Simulation summary

According to PBEsol+SOC, a rhombohedral manganese nitride Mn₃N₂(0001) slab (space group R3̄c) (9.1 Å film) (remark: doubtful: it includes the strain energy of another functional's geometry) has an E_surf of 1.07 J/m2.

At the PBEsol+DMFT level, a Ti dopant on a vanadium site in tetragonal tantalum vanadium oxide Ta₂VO₆ (space group P4₂/mnm) (1 in 4) (remark: not the ground state) shows a largest long-lived d-shell local moment in the paramagnetic state of 2.890 μ_B and a largest unscreened (instantaneous) d-shell local moment of 2.991 μ_B.

At the rVV10 level, a neutral vacancy on the Sb sublattice (site 2 of 2) in monoclinic BiSb₂GaTe₆ (space group Cm) (30-atom cell) shows an average outward displacement of the defect's nearest neighbors of -0.077 Å and a maximum atomic displacement in the host lattice of 0.642 Å.

According to HSE06, the (100) surface of TiCo (space group Pnma) (10.4 Å film) (remark: doubtful: it includes the strain energy of another functional's geometry) has an E_surf of 2.48 J/m2.

According to HSE06, a mu-phase Ta₇Ni₆(101̄1) slab (8.3 Å film) (remark: doubtful: it includes the strain energy of another functional's geometry) has an E_surf of 2.96 J/m2.

According to r²SCAN, a (1 1 0) slab of tetragonal Sc₃AgIn₂ intermetallic (space group P4/mmm) (7.1 Å film) has an E_surf of 1.13 J/m2.

At the PBEsol level, rhombohedral lanthanum niobium oxide La₆NbO₁₂ (space group R3̄) shows a density of states within about 0.4 eV of the Fermi energy of 0.838 states/eV per atom.

According to HISS, tetragonal SrAu₄ZnIn intermetallic (space group I4̄m2) has a calculated energy gap of 0.00 eV.

At the r2SCAN+SOC level, a neutral vacancy on the Fr sublattice in cubic francium mercury fluoride Fr₂HgF₆ (space group Fm3̄m) (36-atom cell, from the pure elements) shows a defect formation enthalpy ΔH_f of 6.38 eV.

At the r2SCAN+D3(BJ) level, a 2D sheet of monoclinic PtSSe (space group C2/m) (4 layers) shows an ionization energy of 5.46 eV.

At the r²SCAN level, a slab model of the (100) surface of CuAsSe₂ (about 8 Å thick (on the ordered crystal's own axes), with Sb for the outermost As) shows a calculated smallest direct gap of 0.721 eV.

At the LDA level, a slab model of the (001) surface of FeCo₆Ni₂ intermetallic (about 10 Å thick (on the ordered crystal's own axes)) shows a density of states within about 0.2 eV of the Fermi energy of 1.296 states/eV per atom, a spin polarization near the Fermi level of -62.01 % and a highest spin moment of any atom of 2.353 μ_B.